Simulation summary

Mg₃CdTe₄ (#215), ruthenium-for-magnesium substitution, an ordered alloy
functional: DD-RSH-CAM
lowest stable charge: -1 e

rhombohedral barium titanate, calcium-for-barium substitution
functional: HSE06
remark: a further charge may be stable
lowest stable charge: 0.00 e